Relaxed structures from a DFT study of interstitial Fe at the Frank partial of vacancy type in Si (Fd-3m)

They can include metastable forms and reference structures, such as a clean host or a free molecule. Learned potentials proposed many of the starting structures, and made any amorphous part.

The defect in the dipole's cell (FeSi616, net moment 2 μB), relaxed in r2SCAN:
617
Lattice="21.269 -20.057 -2.2998 19.0102 20.057 1.6686 0 0 15.3992" pbc="T T T"
Si 34.021 -6.094 -0.573
Si 34.028 -3.704 -0.592
Si 36.248 -2.806 -0.598
Si 31.846 -7.102 -0.536
Si 29.572 -3.112 -0.461
Si 22.97 -13.395 -0.355
Si 23.009 -11.043 -0.359
Si 29.7 -10.626 -0.437
Si 25.239 -10.178 -0.384
Si 25.281 -7.821 -0.383
Si 20.749 -7.285 -0.354
Si 27.467 -6.825 -0.412
Si 20.766 -4.972 -0.352
Si 27.536 -4.454 -0.388
Si 22.977 -4.193 -0.357
Si 18.631 -1.135 -0.379
Si 18.395 -17.288 -0.333
Si 20.673 -16.532 -0.34
Si 20.711 -14.181 -0.336
Si 16.146 -13.321 -0.301
Si 16.184 -10.951 -0.295
Si 18.47 -10.335 -0.326
Si 18.505 -8.012 -0.336
Si 14.021 -6.863 -0.294
Si 14.045 -4.532 -0.33
Si 16.354 -4.162 -0.346
Si 22.907 -1.899 -0.317
Si 25.057 -1.086 -0.278
Si 11.753 -9.682 -0.197
Si 11.728 -7.299 -0.164
Si 7.345 -6.03 -0.087
Si 25.026 1.177 -0.147
Si 7.381 -3.619 -0.041
Si 9.655 -2.877 -0.046
Si 0.538 0.388 0.031
Si 2.792 -0.38 0.05
Si 7.301 0.437 0.136
Si 9.54 -0.349 0.247
Si 29.273 1.169 0.743
Si 30.765 -0.704 1.134
Si 13.198 -1.364 1.269
Si 33.066 -0.574 1.287
Si 39.663 -0.384 1.313
Si 37.407 0.382 1.296
Si 30.4 3.216 1.335
Si 30.728 -6.425 1.417
Si 30.729 -4.034 1.387
Si 32.94 -3.007 1.377
Si 15.478 -1.14 1.423
Si 32.778 3.636 1.359
Si 32.873 6.076 1.403
Si 26.348 -13.276 1.545
Si 26.378 -10.905 1.535
Si 28.564 -9.922 1.499
Si 28.601 -7.544 1.498
Si 24.127 -7.145 1.549
Si 19.675 -1.913 1.54
Si 15.453 1.124 1.521
Si 28.529 7.431 1.471
Si 28.505 9.802 1.51
Si 21.828 -17.292 1.582
Si 24.091 -16.497 1.575
Si 17.284 -14.131 1.613
Si 24.116 -14.137 1.567
Si 19.566 -13.429 1.592
Si 19.606 -11.087 1.593
Si 21.863 -10.321 1.569
Si 15.104 -10.077 1.638
Si 21.898 -7.985 1.568
Si 15.112 -7.733 1.624
Si 17.404 -7.231 1.591
Si 17.437 -4.933 1.578
Si 24.15 -4.812 1.565
Si 19.66 -4.219 1.571
Si 26.351 -3.88 1.555
Si 12.969 -3.646 1.593
Si 21.831 -1.144 1.586
Si 21.792 1.157 1.641
Si 17.563 1.944 1.59
Si 23.948 4.205 1.618
Si 26.24 4.609 1.568
Si 26.251 6.944 1.575
Si 21.776 8.05 1.636
Si 21.788 10.368 1.642
Si 24.065 11.003 1.602
Si 24.081 13.361 1.621
Si 12.83 -10.618 1.708
Si 26.243 -1.564 1.667
Si 23.949 1.928 1.734
Si 17.361 4.221 1.67
Si 12.769 4.402 1.739
Si 19.557 5.006 1.651
Si 19.541 7.313 1.666
Si 14.983 7.789 1.714
Si 15.013 10.148 1.723
Si 17.237 11.034 1.688
Si 17.265 13.387 1.694
Si 19.518 14.187 1.667
Si 19.543 16.537 1.679
Si 21.816 17.296 1.665
Si 8.403 -6.965 1.822
Si 10.652 -6.349 1.786
Si 10.661 -3.934 1.837
Si 12.793 6.777 1.758
Si 10.556 10.559 1.777
Si 3.959 -3.542 1.914
Si 6.232 -2.792 1.9
Si 10.685 3.132 1.937
Si 6.211 3.65 1.94
Si 6.221 6.041 1.916
Si 8.404 7.032 1.884
Si 6.178 -0.384 2.034
Si 3.936 0.407 1.986
Si 3.971 2.797 1.95
Si 10.565 0.67 2.231
Si 28.002 -0.06 2.291
Si 12.617 -0.119 3.136
Si 29.829 -1.1 3.241
Si 36.313 -0.414 3.233
Si 34.08 0.365 3.225
Si 31.867 -7.126 3.343
Si 34.04 -6.114 3.304
Si 34.067 -3.731 3.304
Si 36.276 -2.812 3.261
Si 33.965 2.795 3.263
Si 36.245 3.557 3.259
Si 31.85 7.051 3.347
Si 29.702 -10.631 3.42
Si 27.457 -6.881 3.442
Si 29.619 -3.456 3.39
Si 16.491 -1.897 3.362
Si 14.239 1.578 3.438
Si 29.566 4.123 3.364
Si 29.588 6.504 3.397
Si 18.397 -17.284 3.514
Si 20.674 -16.531 3.508
Si 20.711 -14.182 3.513
Si 22.969 -13.399 3.495
Si 16.161 -13.321 3.548
Si 23.004 -11.05 3.491
Si 18.469 -10.34 3.523
Si 25.234 -10.194 3.466
Si 18.496 -8.019 3.514
Si 25.268 -7.843 3.47
Si 20.738 -7.296 3.495
Si 20.743 -4.987 3.496
Si 14.044 -4.535 3.518
Si 27.481 -4.529 3.476
Si 16.354 -4.163 3.501
Si 22.947 -4.214 3.488
Si 22.827 -1.927 3.52
Si 18.64 -1.137 3.453
Si 18.592 1.163 3.506
Si 27.293 3.705 3.512
Si 22.867 4.971 3.548
Si 25.161 7.802 3.509
Si 25.158 10.145 3.516
Si 27.428 10.712 3.455
Si 16.185 -10.955 3.555
Si 14.02 -6.867 3.554
Si 24.95 -1.111 3.551
Si 20.739 1.935 3.55
Si 13.973 3.858 3.637
Si 20.656 4.242 3.566
Si 16.162 4.81 3.606
Si 16.152 7.135 3.63
Si 22.879 7.271 3.553
Si 18.375 7.992 3.597
Si 18.39 10.324 3.606
Si 20.64 11.104 3.573
Si 20.666 13.443 3.585
Si 16.117 14.123 3.624
Si 22.941 14.154 3.555
Si 16.135 16.487 3.622
Si 18.389 17.295 3.607
Si 11.75 -9.692 3.651
Si 11.727 -7.306 3.684
Si 24.918 1.154 3.689
Si 11.656 7.466 3.697
Si 11.693 9.852 3.7
Si 13.871 10.859 3.656
Si 13.897 13.234 3.654
Si 7.343 -6.029 3.762
Si 7.379 -3.617 3.808
Si 9.654 -2.876 3.804
Si 9.547 6.303 3.809
Si 2.792 -0.378 3.898
Si 0.54 0.389 3.879
Si 27.2 1.401 3.889
Si 7.349 2.87 3.869
Si 9.537 3.877 3.856
Si 7.298 0.438 3.987
Si 9.539 -0.348 4.099
Si 30.8 0.279 4.973
Si 13.205 -1.364 5.116
Si 33.007 -0.484 5.133
Si 32.918 -2.932 5.21
Si 39.686 -0.384 5.175
Si 37.444 0.387 5.165
Si 30.591 2.902 5.169
Si 32.857 3.648 5.212
Si 30.745 -6.439 5.297
Si 30.782 -4.049 5.299
Si 15.487 -1.139 5.267
Si 32.896 6.078 5.251
Si 28.524 7.419 5.337
Si 21.824 -17.292 5.436
Si 24.088 -16.498 5.427
Si 24.115 -14.137 5.419
Si 19.571 -13.427 5.444
Si 26.348 -13.277 5.398
Si 19.606 -11.087 5.444
Si 26.379 -10.905 5.388
Si 21.861 -10.323 5.42
Si 28.567 -9.924 5.357
Si 21.889 -7.99 5.418
Si 28.607 -7.544 5.359
Si 17.395 -7.238 5.44
Si 24.116 -7.151 5.398
Si 17.426 -4.941 5.428
Si 24.12 -4.821 5.412
Si 19.647 -4.226 5.421
Si 26.309 -3.881 5.401
Si 12.97 -3.646 5.442
Si 19.645 -1.92 5.39
Si 21.791 -1.15 5.437
Si 15.458 1.125 5.362
Si 17.569 1.943 5.426
Si 26.223 4.595 5.434
Si 26.244 6.931 5.425
Si 28.503 9.794 5.367
Si 24.062 11.002 5.448
Si 17.293 -14.126 5.467
Si 15.098 -10.087 5.487
Si 15.104 -7.742 5.474
Si 26.103 -1.578 5.513
Si 21.731 1.151 5.493
Si 17.36 4.219 5.516
Si 23.931 4.195 5.475
Si 19.556 5.004 5.496
Si 19.539 7.311 5.513
Si 21.773 8.048 5.483
Si 21.785 10.367 5.49
Si 17.236 11.034 5.539
Si 17.265 13.387 5.544
Si 24.078 13.362 5.469
Si 19.517 14.187 5.516
Si 19.543 16.537 5.528
Si 21.815 17.298 5.513
Si 12.823 -10.632 5.556
Si 10.652 -6.35 5.633
Si 23.873 1.919 5.577
Si 12.77 4.402 5.589
Si 12.793 6.777 5.61
Si 14.982 7.788 5.565
Si 15.012 10.147 5.576
Si 10.564 10.542 5.646
Si 8.402 -6.962 5.67
Si 10.662 -3.934 5.684
Si 6.229 -2.789 5.75
Si 8.405 7.028 5.739
Si 3.956 -3.537 5.763
Si 3.926 0.407 5.841
Si 3.968 2.797 5.802
Si 10.686 3.132 5.786
Si 6.209 3.649 5.792
Si 6.221 6.039 5.769
Si 6.172 -0.381 5.886
Si 27.708 0.134 5.857
Si 10.572 0.67 6.081
Si 29.719 -0.701 6.809
Si 12.628 -0.118 6.985
Si 34.034 -6.084 7.149
Si 34.048 -3.685 7.14
Si 29.592 -3.184 7.135
Si 36.272 -2.804 7.11
Si 36.314 -0.407 7.085
Si 34.092 0.393 7.063
Si 34.001 2.813 7.128
Si 36.269 3.565 7.119
Si 29.6 3.986 7.138
Si 31.875 -7.128 7.214
Si 16.483 -1.899 7.215
Si 29.603 6.417 7.209
Si 31.848 7.033 7.191
Si 22.971 -13.394 7.347
Si 23.009 -11.042 7.341
Si 29.705 -10.633 7.275
Si 25.24 -10.176 7.316
Si 25.279 -7.817 7.316
Si 20.73 -7.302 7.346
Si 27.471 -6.823 7.284
Si 20.729 -4.996 7.348
Si 27.507 -4.444 7.298
Si 22.928 -4.222 7.341
Si 18.63 -1.139 7.311
Si 14.253 1.578 7.288
Si 27.425 10.715 7.301
Si 18.397 -17.284 7.377
Si 20.675 -16.531 7.365
Si 20.712 -14.18 7.367
Si 16.161 -13.319 7.399
Si 16.184 -10.955 7.405
Si 18.466 -10.342 7.373
Si 18.49 -8.023 7.364
Si 14.017 -6.869 7.403
Si 14.042 -4.537 7.368
Si 16.35 -4.166 7.352
Si 22.763 -1.941 7.38
Si 24.867 -1.116 7.417
Si 18.563 1.16 7.36
Si 20.703 1.936 7.408
Si 27.296 3.701 7.355
Si 20.643 4.242 7.417
Si 22.852 4.972 7.399
Si 22.872 7.272 7.402
Si 25.153 7.803 7.351
Si 18.374 7.991 7.446
Si 25.155 10.147 7.36
Si 20.638 11.105 7.422
Si 20.664 13.444 7.435
Si 22.938 14.161 7.401
Si 11.749 -9.694 7.497
Si 11.725 -7.307 7.532
Si 24.831 1.151 7.534
Si 13.974 3.856 7.487
Si 16.162 4.807 7.455
Si 16.152 7.134 7.481
Si 18.388 10.325 7.457
Si 13.877 10.85 7.517
Si 13.909 13.222 7.524
Si 16.126 14.12 7.481
Si 16.149 16.485 7.483
Si 18.399 17.295 7.463
Si 7.342 -6.02 7.607
Si 11.66 7.459 7.555
Si 11.7 9.841 7.565
Si 7.38 -3.612 7.655
Si 9.656 -2.874 7.652
Si 27.102 1.41 7.675
Si 7.35 2.869 7.72
Si 9.538 3.874 7.707
Si 9.548 6.3 7.662
Si 2.786 -0.378 7.761
Si 0.53 0.389 7.751
Si 7.3 0.437 7.835
Si 9.542 -0.347 7.946
Si 30.715 0.37 8.755
Si 32.933 -0.436 8.94
Si 32.894 -2.88 9.046
Si 13.208 -1.362 8.968
Si 39.649 -0.383 9.045
Si 37.386 0.387 9.046
Si 30.587 2.927 9.032
Si 30.712 -6.345 9.108
Si 30.721 -3.905 9.08
Si 15.49 -1.139 9.125
Si 32.856 3.66 9.062
Si 32.896 6.083 9.103
Si 28.53 7.396 9.148
Si 26.349 -13.269 9.246
Si 26.381 -10.895 9.236
Si 28.565 -9.904 9.199
Si 28.607 -7.515 9.196
Si 24.117 -7.146 9.245
Si 26.313 -3.866 9.237
Si 15.461 1.125 9.222
Si 28.505 9.781 9.197
Si 21.827 -17.291 9.289
Si 24.09 -16.495 9.279
Si 17.284 -14.13 9.319
Si 24.117 -14.133 9.269
Si 19.566 -13.429 9.295
Si 19.605 -11.089 9.294
Si 21.861 -10.322 9.27
Si 15.1 -10.081 9.337
Si 21.89 -7.989 9.267
Si 15.105 -7.737 9.324
Si 17.396 -7.236 9.292
Si 17.426 -4.939 9.281
Si 24.126 -4.817 9.255
Si 19.646 -4.226 9.277
Si 12.972 -3.644 9.292
Si 19.634 -1.92 9.255
Si 26.068 -1.571 9.345
Si 21.777 -1.149 9.31
Si 21.695 1.152 9.349
Si 17.572 1.942 9.294
Si 23.928 4.199 9.319
Si 26.222 4.615 9.263
Si 19.548 5.004 9.347
Si 26.242 6.947 9.263
Si 21.769 8.05 9.332
Si 21.784 10.369 9.338
Si 24.057 11.018 9.286
Si 24.077 13.373 9.312
Si 12.825 -10.621 9.406
Si 23.826 1.927 9.432
Si 17.356 4.217 9.368
Si 12.772 4.398 9.442
Si 19.536 7.312 9.363
Si 14.985 7.784 9.42
Si 15.017 10.143 9.435
Si 17.239 11.034 9.393
Si 17.267 13.387 9.403
Si 19.518 14.188 9.371
Si 19.544 16.538 9.387
Si 21.816 17.297 9.37
Si 8.403 -6.954 9.51
Si 10.654 -6.345 9.482
Si 10.664 -3.931 9.534
Si 12.796 6.772 9.466
Si 10.567 10.539 9.507
Si 3.961 -3.542 9.616
Si 6.233 -2.791 9.601
Si 27.674 0.143 9.601
Si 10.686 3.13 9.638
Si 6.209 3.649 9.643
Si 6.221 6.039 9.62
Si 8.406 7.026 9.591
Si 6.179 -0.383 9.736
Si 3.936 0.407 9.692
Si 3.968 2.797 9.653
Si 10.569 0.669 9.93
Si 29.676 -0.638 10.6
Si 12.622 -0.12 10.835
Si 31.838 -7.069 11.038
Si 34.012 -6.06 10.994
Si 34.007 -3.658 10.989
Si 29.584 -3.13 10.993
Si 36.239 -2.797 10.964
Si 36.196 -0.401 10.964
Si 33.909 0.388 10.964
Si 33.969 2.814 10.989
Si 36.25 3.558 10.974
Si 29.583 4.052 10.972
Si 29.594 6.462 11.049
Si 31.848 7.047 11.039
Si 29.701 -10.618 11.118
Si 27.475 -6.811 11.127
Si 27.516 -4.429 11.135
Si 16.49 -1.894 11.075
Si 14.247 1.575 11.141
Si 27.425 10.727 11.131
Si 18.387 -17.285 11.228
Si 20.669 -16.53 11.216
Si 20.71 -14.18 11.217
Si 22.97 -13.392 11.196
Si 16.158 -13.313 11.249
Si 23.01 -11.039 11.191
Si 18.469 -10.337 11.223
Si 25.241 -10.17 11.164
Si 18.496 -8.018 11.215
Si 25.283 -7.81 11.161
Si 20.737 -7.298 11.197
Si 20.742 -4.991 11.199
Si 14.046 -4.529 11.219
Si 16.356 -4.16 11.206
Si 22.946 -4.22 11.194
Si 22.786 -1.939 11.242
Si 18.638 -1.135 11.181
Si 18.58 1.164 11.229
Si 27.284 3.743 11.178
Si 22.849 4.975 11.245
Si 25.143 7.846 11.175
Si 25.149 10.177 11.196
Si 16.186 -10.948 11.256
Si 11.754 -9.678 11.346
Si 14.023 -6.861 11.254
Si 24.894 -1.113 11.286
Si 20.724 1.939 11.288
Si 13.976 3.853 11.34
Si 20.642 4.245 11.266
Si 16.164 4.804 11.308
Si 16.156 7.129 11.332
Si 22.872 7.276 11.25
Si 18.377 7.99 11.299
Si 18.393 10.322 11.309
Si 20.642 11.104 11.273
Si 20.668 13.442 11.286
Si 16.119 14.128 11.334
Si 22.943 14.155 11.255
Si 16.133 16.494 11.34
Si 18.388 17.297 11.318
Si 11.731 -7.295 11.382
Si 24.802 1.154 11.377
Si 27.062 1.446 11.399
Si 11.661 7.459 11.408
Si 11.701 9.843 11.422
Si 13.872 10.864 11.366
Si 13.897 13.243 11.373
Si 7.346 -6.029 11.459
Si 7.382 -3.618 11.507
Si 9.656 -2.876 11.503
Si 9.549 6.299 11.514
Si 2.793 -0.38 11.605
Si 0.541 0.389 11.591
Si 7.351 2.868 11.57
Si 9.539 3.874 11.558
Si 7.302 0.437 11.686
Si 9.542 -0.349 11.796
Si 30.368 0.498 12.645
Si 13.2 -1.363 12.819
Si 32.843 -2.892 12.916
Si 32.695 -0.456 12.889
Si 39.658 -0.384 12.871
Si 37.399 0.386 12.86
Si 30.542 3.023 12.874
Si 32.837 3.677 12.916
Si 28.562 -9.901 13.047
Si 28.597 -7.514 13.047
Si 30.688 -6.329 12.961
Si 30.672 -3.886 12.972
Si 15.48 -1.139 12.976
Si 26.189 4.72 13.043
Si 32.89 6.101 12.957
Si 28.52 7.466 12.975
Si 28.503 9.827 13.036
Si 21.829 -17.292 13.134
Si 24.091 -16.495 13.125
Si 24.117 -14.134 13.117
Si 19.562 -13.429 13.145
Si 26.349 -13.269 13.094
Si 19.606 -11.087 13.144
Si 26.38 -10.894 13.084
Si 21.863 -10.319 13.12
Si 21.9 -7.983 13.116
Si 17.408 -7.225 13.142
Si 24.13 -7.139 13.096
Si 17.439 -4.928 13.131
Si 24.155 -4.807 13.108
Si 19.662 -4.215 13.128
Si 26.357 -3.863 13.094
Si 12.97 -3.645 13.143
Si 19.668 -1.91 13.116
Si 15.454 1.124 13.074
Si 17.565 1.943 13.148
Si 26.231 7.027 13.083
Si 24.065 11.005 13.148
Si 17.279 -14.131 13.169
Si 15.112 -10.063 13.187
Si 15.117 -7.723 13.175
Si 26.206 -1.553 13.155
Si 21.82 -1.138 13.177
Si 27.852 0.199 13.234
Si 21.764 1.165 13.223
Si 17.361 4.219 13.222
Si 23.927 4.208 13.165
Si 19.556 5.005 13.202
Si 19.541 7.312 13.216
Si 21.774 8.051 13.184
Si 21.788 10.369 13.19
Si 17.24 11.033 13.24
Si 17.268 13.386 13.248
Si 24.081 13.363 13.17
Si 19.52 14.186 13.219
Si 19.544 16.536 13.233
Si 21.817 17.296 13.218
Si 12.839 -10.595 13.258
Si 10.653 -6.347 13.334
Si 23.916 1.932 13.334
Si 12.772 4.395 13.291
Si 12.799 6.767 13.313
Si 14.986 7.785 13.266
Si 15.018 10.143 13.276
Si 10.551 10.578 13.34
Si 8.403 -6.962 13.368
Si 10.662 -3.933 13.385
Si 8.405 7.036 13.437
Si 3.961 -3.543 13.465
Si 6.233 -2.793 13.451
Si 3.938 0.407 13.539
Si 3.971 2.797 13.501
Si 10.686 3.129 13.487
Si 6.211 3.652 13.491
Si 6.222 6.043 13.468
Si 6.179 -0.385 13.585
Si 10.567 0.669 13.78
Fe 29.672 -0.708 14.562
Si 12.618 -0.12 14.687
Si 33.981 0.374 14.737
Si 36.244 -0.409 14.762
Si 33.946 2.802 14.836
Si 36.233 3.556 14.826
Si 29.563 4.234 14.786
Si 16.484 -1.895 14.92
Si 27.267 3.925 14.933
Si 29.593 6.583 14.878
Si 31.86 7.082 14.892
Si 14.241 1.575 14.992
Si 27.282 1.631 14.973
Si 27.428 10.716 14.997
Si 18.582 1.163 15.074
Si 20.727 1.938 15.13
Si 20.654 4.245 15.121
Si 22.864 4.979 15.099
Si 22.878 7.278 15.103
Si 25.159 7.812 15.057
Si 18.377 7.991 15.148
Si 25.157 10.152 15.066
Si 20.643 11.103 15.124
Si 20.669 13.442 15.136
Si 22.943 14.154 15.106
Si 13.976 3.854 15.19
Si 16.163 4.808 15.158
Si 16.155 7.134 15.181
Si 11.658 7.465 15.245
Si 11.694 9.85 15.247
Si 18.393 10.323 15.158
Si 13.871 10.86 15.203
Si 13.896 13.235 15.2
Si 16.117 14.125 15.174
Si 16.13 16.491 15.176
Si 18.386 17.295 15.16
Si 7.351 2.869 15.418
Si 9.538 3.876 15.405
Si 9.548 6.302 15.358
